DFT results

An O atom (bonded to 4 In; 3.47 Å from the defect) at interstitial H (charge +1; as a hydroxyl; nearest metals Zn at 2.2 Å, Zn at 2.5 Å, Zn at 2.5 Å, In at 2.7 Å and Zn at 3.1 Å) in amorphous In-Ga-Zn-O (In:Ga:Zn = 1:1:2) was studied in r²SCAN (remark: such values missed their lab check; a learned potential made the glass), where its electric quadrupole coupling constant C_Q of the O-17 nucleus equals 1.96 MHz and its EFG asymmetry parameter η equals 0.86. The reaction MoF6 → MoF5* + F* at a full inhibitor layer of acetic acid (bound by AcOH + NH2* → C2H3O2* + NH3; 4.3 per nm²) on amorphous Si3N4 surface with 4.3 NH2 nm⁻² and 4.3 NH nm⁻² (1.16 nm² cell) was studied in r2SCAN+rVV10 (remark: not checked against measurements; from a constrained structure, not a true saddle; its edge-sharing tetrahedra may be unusually reactive; one patch of a glass that a learned potential made; the slab has a lower form), where its apparent barrier (transition state vs. separated reactants) equals -0.28 eV, its energy barrier with respect to the adsorbed state equals 0.31 eV and its shift of the transition-state energy by the inhibitor, inhibited less uninhibited surface, each at its best site equals 0.36 eV. HfCl4 adsorbed on a full inhibitor layer of iodoethane (bound by EtI → C2H4* + I* + ½ H2; 2.5 per nm²) on pristine Ru(0001) (1.57 nm² cell, gas at 10 Pa) was studied in transition-state theory on optB88-vdW//r2SCAN+rVV10 (remark: not checked against measurements; the inhibitors move aside, over an unknown barrier; with estimated vibrations), where its common logarithm of the fraction of sites occupied by the intact molecule at equilibrium at 250 °C, disregarding reactions equals -10.0. Within HSE06 on r2SCAN+rVV10 geometries, tetragonal (P42/nmc) HfO2 with uncompensated vacancies on 1.56% of the O sites (clamped to the polar phase's (111) plane at +2% biaxial strain, in its own lowest orientation, Hf32O63 cell) (remark: not checked against measurements; the tetragonal cell is distorted, and is tetragonal only on average) is found to have a calculated VBM–CBM gap (counting any defect levels) of 2.6 eV. Within harmonic transition-state theory on RPBE//rev-vdW-DF2, the reaction Hacac* → acac* + H* on Si-terminated MnP-type RhSi(011) (axes b < a < c) (Hacac: acetylacetone (enol), acac: acetylacetonate) (remark: the barrier may be too low, as DFT didn't follow the whole path) is found to have a log10 of the forward rate constant in s⁻¹ at 200 °C of 8.4, a log10 of the forward rate constant in s⁻¹ at 300 °C of 9.1, a log10 of the forward rate constant in s⁻¹ at 400 °C of 9.6, a log10(k_rev/s⁻¹) at 300 °C, per site at unit coverages of 8.2 and a base-10 logarithm of the reactive sticking coefficient at 300 °C of -8.8. Substitutional Cl (Cl_Si) in the off-centre configuration in ScSi (space group No. 63) was studied in RPBE (remark: not checked against measurements), where its ΔEf relative to the most stable Cl site (Sc-rich limit set by E_f = 0 for a native defect) equals 0.00 eV, its ΔEf relative to the most stable Cl site (Si-rich limit set by E_f = 0 for a native defect) equals 0.77 eV and its ΔEf relative to the most stable Cl site (midpoint chemical potentials) equals 0.00 eV. the reaction MnOBr2(g) + e⁻ → MnBr2⁻(g) + O(g) was studied in PBE0-D3(BJ)//ωB97X-D3(BJ) (remark: not checked against measurements), where its thermochemical threshold at 0 K equals 0.88 eV. Within ωB97X-D3(BJ), gaseous GaMe2(SiCl3)⁻ (doublet, anion of: dimethyl(trichlorosilyl)gallium) is found to have a zero-point energy of 2.081 eV. a regular Hf-O bond near the interface of amorphous HfO2 on monolayer MoS2 (2.1 Å into the amorphous HfO2 from interface 1, total charge 0, reaction: Hf-O + H2 → Hf-H + H-O) was studied in r2SCAN+rVV10 + transition-state theory with a kT/h prefactor (remark: one path at one site in one model; not checked against measurements), where its log10 of the zero-point-energy-corrected forward reaction frequency in Hz (s⁻¹) at 125 °C equals 6.0 and its log10 of the zero-point-energy-corrected forward reaction frequency in Hz (s⁻¹) at 400 °C equals 9.1. Within rev-vdW-DF2, solid Mo(C5H4tBu)2O (molecular crystal, space group C2/c, 2 formula units per primitive cell) is found to have an average Mo–O bond length of 1.736 Å, an average Mo–C bond length of 2.384 Å, a shortest intermolecular d(O···H) of 2.36 Å, a closest approach of hydrogen atoms in different molecules of 2.25 Å and a shortest intermolecular d(O···C) of 3.12 Å. Within r2SCAN with semicore states, an O atom (bonded to 1 In and 2 Ga at 1.86 to 2.22 Å) in amorphous InGaZnO4 generated with a cooling rate of 270 K/ps (defect-free, quenched sample 4) (remark: such values missed their lab check; a learned potential made the glass) is found to have an electric quadrupole coupling constant C_Q of the O-17 nucleus of 5.25 MHz. the gas-phase dissociative electron attachment e⁻ + Te(NH2)(NEtMe) → Te(NEtMe) + NH2⁻ was studied in PBE0-D3(BJ)//ωB97X-D3(BJ) (remark: not checked against measurements), where its thermochemical threshold at 0 K equals 1.59 eV. Within binary-encounter-Bethe (BEB) theory on Hartree-Fock orbitals with an ωB97M-V threshold, gaseous Ir(CO) (name: carbonyliridium) (remark: not checked against measurements; Hartree-Fock's electronic state may differ from DFT's) is found to have a total ionization cross section at an incident electron energy of 10 eV of 0.193 Å², a total ionization cross section at an incident electron energy of 12 eV of 0.829 Å², a total ionization cross section at an incident electron energy of 15 eV of 2.06 Å², a total ionization cross section at an incident electron energy of 20 eV of 3.84 Å², a total ionization cross section at an incident electron energy of 30 eV of 6.42 Å² and a total ionization cross section at an incident electron energy of 50 eV of 8.45 Å². Within B2GP-PLYP-D3(BJ)//ωB97X-D3(BJ), gaseous SiH(NSi2H6) (name: (disilylamido)hydridosilicon) (remark: not checked against measurements) is found to have a vertical ionization potential of 8.63 eV, an adiabatic ionisation potential (AIP) of 7.99 eV, a vertical electron affinity EA_v of 0.43 eV, an electron affinity (adiabatic) of 0.74 eV and an anion VDE of 1.01 eV. Within B2GP-PLYP-D3(BJ)//ωB97X-D3(BJ), gaseous Si(OMe)4 (name: tetramethoxysilane) (remark: not checked against measurements) is found to have a vertical ionization potential of 10.26 eV and an adiabatic ionisation potential (AIP) of 9.60 eV. Within r²SCAN, an O atom (neighbours Zn at 1.95 Å (which has 4 O), Zn at 2.04 Å (5 O), In at 2.15 Å (5 O), In at 2.24 Å (4 O); 2.93 Å from the defect) at an O vacancy holding one H (charge -1; as H on metal; the missing O was bonded to 3 In; nearest metals In at 2.1 Å, In at 2.1 Å, In at 2.3 Å, In at 3.5 Å and Zn at 3.5 Å) in amorphous In-Zn-O with In:Zn = 1:5 (remark: such values missed their lab check; a learned potential made the glass; it may ionize in a larger cell; metals trap two of the electrons, and in HSE06 such forms are almost never as stable as charge +1; the sign means little, as η is near 1) is found to have an electric quadrupole coupling constant C_Q of the O-17 nucleus of 1.58 MHz and an EFG asymmetry parameter η of 0.85. gaseous BeMe2 was studied in PBE0-D3(BJ), where its d_Be-C (central atom-ligand bond) equals 1.680 Å, its IAO partial charge of the central Be atom equals 1.40 e and its Bader charge of the central Be atom equals 1.69 e. A Ga atom (bonded to 5 O; 2.37 Å from the defect) at an O vacancy (charge +2; the missing O was bonded to 3 Ga; nearest metals Ga at 1.8 Å, Ga at 2.2 Å, Ga at 2.4 Å, Ga at 2.4 Å and Ga at 3.2 Å) in a-Ga2O3 was studied in r²SCAN (remark: such values missed their lab check; a learned potential made the glass; includes a lasting rearrangement of the glass), where its ⁷¹Ga QCC (C_Q) equals 23.4 MHz and its EFG asymmetry parameter η equals 0.24. Within r2SCAN+rVV10, Mo(CO)6 adsorbed on Cl-capped silicon (100)-(2×1) surface, one Cl on each atom of the dimers (1.18 nm² cell) is found to have a change in the cell's dipole moment on adsorption (positive if its positive end points outward) of 0.00 e Å, a zero-point vibrational energy correction to E_ads of 0.01 eV and a harmonic ΔS of adsorption at 250 °C and 1 bar of -161 J/(mol K). An O atom (in C2H4O2; bonded to H and C) of reacted acetic acid (turned into C3H7O2 (with CH3 from the slab, on Si)) on (101) surface of α-cristobalite SiO2 bearing 2.4 trimethylsiloxy and 2.4 OH groups per square nanometer (coverage 0.61 per nm²) was studied in r2SCAN on r2SCAN+rVV10 geometries (remark: one of several forms of this termination; other products may be lower), where its O Bader charge (ground state) equals -1.21 e, its Bader charge on O in the core-hole state, including the charge of the hole equals -0.73 e and its change in adsorbate Bader electron population from the ground state to the core-hole state (overestimates electron transfer) equals 0.33. The band of the O-H stretch of hydrogen-bonded OH bonded to two Hf (2 modes per cell) at the reacting site before the step O-H* + SiMe3(NMe2) → O-SiMe3* + HNMe2 on OH-covered monoclinic HfO2(-111) (2.3 terminal OH nm⁻², 2.3 bridging OH nm⁻²) (1.3 nm² cell) was studied in PBEsol, where its average length of the bonds undergoing the stretching vibration equals 1.030 Å. An O atom (bonded to 3 In; 2.56 Å from the defect) at interstitial H (charge +1; as a hydroxyl; nearest metals In at 2.6 Å, In at 2.6 Å, In at 2.8 Å, In at 2.8 Å and In at 3.5 Å) in amorphous In2O3 was studied in r²SCAN (remark: not checked against measurements; a learned potential made the glass; without the cell's charged background, about 0.2 eV higher per unit of positive charge; with the core hole its sign may differ), where its initial-state O 1s core-level binding energy shift relative to the O average in the defect-free film equals -0.10 eV and its defect-induced initial-state shift in the O 1s binding energy of the same atom equals 0.20 eV. the Langmuir–Hinshelwood step Zn(C2H5)(a) + H(a) → Zn(a) + C2H6(a) on the (111) face of Rh was studied in r2SCAN+rVV10//rev-vdW-DF2 (remark: this method puts whole depositions too far uphill; the slab's lower magnetic state isn't used), where its reaction energy for separately adsorbed reactants and products equals -0.06 eV. the cleavage of the Si-Cl bond in SiCl3-Cl by aqueous F⁻ (3 further explicit waters, etchant at 1 mol/L, associative path) was studied in ωB97M-V/SMD//B3LYP-D4 (remark: this method missed its lab check; rough, as its top isn't a saddle), where its in vacuo electronic energy contribution to the free energy of activation at 25 °C equals -20.3 kJ/mol, its continuum solvation contribution to the Gibbs energy of activation at 25 °C equals 5.1 kJ/mol, its zero-point vibrational energy (ZPVE) contribution to the Gibbs energy of activation at 25 °C equals 4.5 kJ/mol, its thermal enthalpy contribution to the Gibbs free energy of activation at 25 °C equals 3.9 kJ/mol and its activation entropy term −TΔS‡ at 25 °C equals 46.3 kJ/mol.